Computed values

TASK run on defect complex of an oxygen vacancy and an added nitrogen atom near the a-Al2O3/a-InGaZnO4 heterointerface, a-InGaZnO4 side of interface 1, d = 2.4 Å (remark: one site in one model; includes a wider rearrangement of the stack; its depth differs with its charge; the same calculation in HSE06 missed its lab check) finished: +3/+1 trap level above the valence band edge of amorphous InGaZnO4 = 1.03 eV
r2SCAN+rVV10 run on amorphous SiOₓ with x = 1.5 (modelled as Si44O66), reaction Si-O + HF → Si-F + H-O of one molecule with one Si-O bond, at one 1.63 Å bond picked as typical, with the attacked Si bonded to 3 O and 1 Si, and the leaving O to 2 Si at an angle of 146° to the bond (remark: not checked against measurements; the glass is a bond-switching model) finished: ΔE(free molecule + empty glass → pre-reaction complex) = -0.43 eV
DFT (PBEsol) run on titanium cluster (n = 4) on a bare AlN(10-10) substrate, without surface reaction (remark: the same calculation in r2SCAN+rVV10 missed its lab check; the flat form isn't level) finished: energy of the heaped or upright form less the flat-lying form = 1.96 eV
DFT (r2SCAN) run on a-Ga-Zn-O (cation ratio Ga:Zn = 1:5), H atom (of a hydroxyl; nearest O at 0.970 and 2.76 Å; its O has Zn at 1.98 Å (which has 4 O), Zn at 2.02 Å (4 O), Zn at 2.06 Å (4 O)) at interstitial H (charge -1; as a hydroxyl; nearest metals Zn at 2.5 Å, Zn at 2.5 Å, Zn at 2.6 Å, Zn at 2.6 Å and Zn at 3.1 Å) (remark: such values missed their lab check, which had only other elements; a learned potential made the glass; metals trap two of the electrons, and in HSE06 such forms are almost never as stable as charge +1; includes a lasting rearrangement of the glass) finished: C_Q (e²qQ/h) of ²H = 0.287 MHz, η (EFG) = 0.01
DFT (PBEsol) run on a 6-atom Cu cluster on bare InP(110), unreacted with the surface (remark: the same calculation in r2SCAN+rVV10 missed its lab check; may include a change of the surface itself; an atom lies within the surface; rests on an intact structure that is metastable against reacting with the surface; the flat form isn't level) finished: energy of the heaped or upright form less the flat-lying form = -0.23 eV
RPBE ΔSCF on r2SCAN+rVV10 geometries run on clean (110) surface of tungsten, Cl atom (bonded to 3 W of the surface) of the adsorbed product of the step HfCl4 → HfCl3* + Cl*, 0.88 nm⁻² coverage (remark: not checked against measurements; the product may have lower forms) finished: Cl 2p3/2 binding energy plus the adsorbate-free surface's work function minus the 2p3/2 binding energy of Cl bonded to Hf in gaseous HfCl4 = -1.69 eV
hybrid DFT (HSE06) run on polar orthorhombic (Pca21) HfO2 with Sr on 6.25% of the cation sites and compensating vacancies on 3.12% of the O sites, with the dopants filling adjacent cation planes in turn, normal to the polar phase's c axis, stress-free, Hf30Sr2O62 cell (remark: not checked against measurements) finished: mean optical dielectric constant = 4.31
CCSD(T)//PBE0-D3(BJ) run on gas-phase reaction Mg(OEt)2 → MgH(OEt) + MeCHO (remark: not checked against measurements) finished: ΔH_rxn at 298 K = 174.1 kJ/mol
ωB97X-D3(BJ) run on homogeneous gas-phase protolytic reaction between AlH(CH3)2 and HI producing AlH(CH3)I and CH4 finished: d(Al–I) of the new bond in the first product = 2.46 Å, BO_Mayer(Al–I) of the new bond in product 1 = 1.16, Hirshfeld charge of Al in the first product = 0.49 e, H-C bond length in the second product (bond formed by the reaction) = 1.10 Å, MBO(H–C) for the new bond in the second product = 1.00
rev-vdW-DF2 run on monolayer MoS2 with an adsorbed Au_4 cluster, most stable cluster geometry obtained, surface reaction not included (remark: the same calculation in r2SCAN+rVV10 missed its lab check) finished: average adatom–adatom binding energy per atom of the cluster, isolated-adatom reference (positive = attractive) = 1.21 eV, single-atom removal energy, referenced to an isolated adatom on the surface = 1.87 eV, excess energy per atom relative to the bulk metal = 1.26 eV, cluster binding energy per atom with respect to atoms in vacuum (> 0 if bound) = 2.11 eV, reaction energy for dissociation into adsorbed fragments of 2 and 2 atoms = 1.05 eV
RPBE//rev-vdW-DF2 run on the reaction Mo(NH2)F2* → MoF2* + NH2* on Mo/N-terminated β-Mo2N(001) (remark: this method puts whole depositions too far uphill) finished: reaction energy E_rxn, non-interacting separate adsorbates = 0.42 eV
TASK on r2SCAN geometries run on GaAs (F-43m) with Ge replacing 3.12% of the As atoms (6.9×10²⁰ cm⁻³), periodic charge-neutral doping, pristine r2SCAN lattice constants, SOC not included (remark: the same calculation in HSE06 missed its lab check) finished: Burstein–Moss shift of the undoped host at the same hole concentration in the rigid-band approximation = 0.421 eV, Drude effective mass for an equal density of holes in the rigid bands of the undoped host = 0.400 m_0, unscreened plasma energy Ep for an equal density of holes in the frozen band structure of the undoped crystal = 1.54 eV
LDA on r2SCAN+rVV10 geometries run on short-circuited Al(001)/KNbO3(001)/Al(001) capacitor with a tetragonal P4mm film, 16 cation planes thick, ending in NbO2 below and KO above, fcc Al strained to fit the film, abrupt single-domain model (remark: not checked against measurements; an electrode reconstructed; sensitive to the k-mesh; carriers spilled into the film in r2SCAN+rVV10, so barriers and fields reflect a pinned band edge, not the interface; such voltages were far off in lab checks, mostly with the wrong sign) finished: V_built-in (top-electrode minus bottom-electrode electron barrier, zero electric displacement) = 0.21 V
r2SCAN ΔSCF run on beta-Si3N4 (P63/m), vacancy of N next to a vacancy of Si, charge -3, on the N site with 3 Si at 1.73 Å, atom: Si with 3 N at 1.77 to 1.80 Å, 1.5 Å from the defect (remark: such values missed their lab check; the frozen core may make Si's shifts 10 to 20% too large) finished: EB(Si 2p) − EB(Si 2p, perfect crystal) = -1.46 eV, Si 2p initial-state CLS vs. defect-free bulk = -0.95 eV, final-state contribution to the Si 2p core-level shift relative to the perfect crystal = -0.51 eV
r2SCAN+rVV10 run on initially bare RuO2(110), after replacing 7.7 O per nm² by 2 Cl each, 1.18 nm² supercell (remark: a rebuilt layer, which a real surface needn't reach; from a provisional projection; its electronic state is in doubt) finished: initial mean ICOHP of the Ru–O back bonds that survive modification, for surface Ru that ends up lifted and bonded to 5 added Cl = -4.12 eV, average ICOHP of the intact Ru–O back bonds after modification for a lifted surface Ru atom bonded to 5 added Cl = -4.46 eV
DFT (PBEsol) run on rs-AlN with 16.7 cation% B, zero stress, one Al40B8N48 special quasirandom structure (SQS) (remark: the same calculation in r2SCAN+rVV10 missed its lab check) finished: ΔE vs. wurtzite (B4) = 326.7 meV per formula unit
DFT (LDA) run on Ca and Si co-doped wurtzite GaN (8.33% and 8.33% of cation sites, respectively), zero external stress, single Ga40Ca4Si4N48 SQS cell, concerted ferroelectric switching via layered hexagonal geometry (remark: not checked against measurements) finished: energy barrier to polarisation reversal, ΔEb = 409.1 meV per formula unit, energy difference between the reversed and initial states at fixed dopant positions = 0.6 meV per formula unit, spontaneous polarization Ps (half the switched charge along c) = 134.8 μC/cm²
ωB97M-V//ωB97X-D3(BJ) run on gaseous Ga(NEt2)2, name: bis(diethylamido)gallium finished: change in cation energy upon geometry optimization from the neutral structure = -1.25 eV, anion energy change on optimisation from the neutral molecule's geometry = -0.61 eV
LAK + Boltzmann transport with a constant mean free path run on rutile-type TaO2, r2SCAN-relaxed structure (remark: the same calculation in r2SCAN missed its lab check; the lattice has imaginary phonons at 295 K in one or more functionals; so anisotropic that a polycrystal's value can lie far from the mean) finished: normal Hall coefficient at 295 K (low field along a, negative for n-type conduction) = -2.54 ×10⁻¹⁰ m³/C, low-field ordinary Hall coefficient RH at 295 K for B ∥ c = -5.87 ×10⁻¹⁰ m³/C, ordinary RH at 295 K (low-field limit, directional average, negative if electron-like) = -3.65 ×10⁻¹⁰ m³/C
PBE0-D3(BJ)//ωB97X-D3(BJ) run on electron-impact ion-pair formation from gas-phase VF4 giving VF3⁺ and F⁻ (remark: not checked against measurements; a structure keeps a stray imaginary mode) finished: minimum energy thermochemically required for the reaction at 0 K = 11.44 eV
DFT (r2SCAN) run on hcp Ru(0001) with one adsorbed Si atom per cell, 101 Å² surface cell (remark: not checked against measurements) finished: share of surface-reflected electrons that conserve k∥ = 0.68, fraction of electrons reflected into a different band = 0.27
r2SCAN ΔSCF on r2SCAN+rVV10 geometries run on amorphous HfO2 bearing 6.7 OH groups per square nanometer, surface O atom (bonded to H and Hf, and to Al of the adsorbate; donating an H bond to O; 1.1 Å below the adsorbate-free surface's top heavy atom) beside intact adsorbed AlMe2Cl, 0.84 nm⁻² coverage (remark: its lab check passed, but had no case like this; one small patch, and a learned potential made the glass) finished: O 1s binding energy (referenced to the vacuum level of the adsorbate-free surface, calibrated to one measured line) = 536.17 eV, O 1s core-level shift with respect to the substrate line = 1.82 eV, O 1s CLS in the initial-state approximation, relative to the substrate peak = 0.72 eV, O 1s XPS shift due to final-state effects, measured from the substrate's own peak = 1.10 eV
DFT (r2SCAN) run on nitrogen substituting for oxygen in amorphous indium gallium zinc oxide (In:Ga:Zn = 2:1:2), O site originally coordinated by Ga (1.82 Å) and three In (2.17, 2.27, 2.31 Å), EF at the CBM, referenced to ½N2 and ½O2 (remark: a learned potential made the glass; not checked against measurements, and a related check on crystals missed; one site in one model) finished: defect formation energy, q = +1 = 5.66 eV, defect formation energy, q = -1 = 3.67 eV
r2SCAN molecular dynamics run on uncovered GaAs(110) substrate, recoil ejection of As from the surface, kick 25° from the outward normal at a random open azimuth to the As atom, which has 3 As-Ga bonds to the surface and is outermost, 1.35 nm² cell at 0 K (remark: not checked against measurements) finished: threshold recoil energy Eth = 8.78 eV, threshold recoil energy divided by the unrelaxed removal energy = 1.53
rev-vdW-DF2 run on IrI3 adsorbed on Si-terminated IrSi(011) (axes b < a < c) (remark: this method missed its lab check on binding energies) finished: harmonic-oscillator adsorption free energy at 10 Pa, 200 °C = -3.82 eV, harmonic-oscillator adsorption free energy at 10 Pa, 300 °C = -3.52 eV, harmonic-oscillator adsorption free energy at 10 Pa, 400 °C = -3.22 eV
DFT (r2SCAN) run on amorphous In-Zn oxide (In:Zn = 2:1), Zn atom (neighbours O at 1.90, 1.97, 1.99 and 2.02 Å; nearest metal Zn at 2.78 Å; 2.25 Å from the defect) at an O vacancy (charge +2; the missing O was bonded to 3 In and 1 Zn; nearest metals In at 2.1 Å, In at 2.2 Å, Zn at 2.3 Å, In at 2.7 Å and Zn at 3.2 Å) (remark: not checked against measurements; a learned potential made the glass; includes a lasting rearrangement of the glass; without the cell's charged background, about 0.2 eV higher per unit of positive charge; with the core hole its sign may differ) finished: initial-state contribution to the Zn 1s binding energy shift from the average over Zn atoms in the defect-free film = -0.09 eV, initial-state zinc 1s core-electron binding energy minus that of the same atom without the defect = 0.53 eV
ωB97M-V without VV10//ωB97X-D3(BJ) run on gaseous IrO2Br, name: bromodioxoiridium finished: total dipole moment = 0.04 D
hybrid DFT (HSE06) run on Si, substitutional Zn impurity neighboring a substitutional Bi impurity (Zn(Si)–Bi(Si)), net magnetization 1 μB (q = 0), 0 μB (q = -1) (remark: such barriers missed their lab check, and real ones can be far lower) finished: ΔEb for e⁻ capture (Marcus), initial charge state 0 = 1.30 eV, Marcus hole-capture barrier, q = -1 = 0.08 eV
DD-r2SCAN run on ZnO, Bi dopant on a Zn site (Bi(Zn)), most favourable atomic arrangement for each defect charge (remark: not checked against measurements) finished: relaxation volume of the defect with charge +3, electron chemical potential at the VBM = 22.1 Å³, V_rel (q = +3, EF = CBM) = 29.5 Å³, sensitivity of the defect formation energy to biaxial tensile strain in the (001) plane, charge state +3, electron chemical potential at the VBM = -317 meV/%, strain derivative of the defect formation energy under uniaxial tension along [100], charge state +3, Fermi level at the VBM = -87 meV/%
r2SCAN on r2SCAN+rVV10 geometries run on bare, unpassivated (110) RuAl, surface Ru atom (bonded to 6 Al and 4 Ru, and to O and C of the adsorbate; 0.1 Å above the adsorbate-free surface's top heavy atom; one of 2 alike) beside reacted Mo(CO)6 (split into C5MoO5 (on Al and Ru) and CO (on Al and Ru)), 1.00 nm⁻² coverage (remark: other products may be lower) finished: Bader charge on Ru in the ground state = -1.43 e, Bader atomic charge q(Ru) in the core-hole final state, hole charge counted = -1.32 e, spread of the Ru 3d5/2 initial-state shifts across like atoms (highest minus lowest) = 0.05 eV
r2SCAN+rVV10 run on rearranged F-bearing amorphous SiO2 surface in which 2.1 O atoms per nm² have each been replaced by 2 F, removal of one surface atom as SiF4(g), 1.45 nm² supercell (remark: not checked against measurements; an upper bound; one patch of a glass that a learned potential made) finished: removal energy at the easiest site found, with any ligands taken from the surface = 3.72 eV
CCSD(T)//ωB97X-D3(BJ) run on the gas-phase dissociation Pd(allyl)H → PdH + allyl (remark: not checked against measurements) finished: bond dissociation energy (BDE) at 0 K = 2.31 eV